Simulation summary

## V_O near the a-Al2O3/β-Ga2O3(-201) interface, 1.1 Å deep in the a-Al2O3 layer measured from interface 1, bonded to 3 Al
DFT-HSE06 results
remark: one site in one model; this method missed its lab check
isotropic HFCC (27Al) of the atom with the largest spin population, charge state +1: 521.1 MHz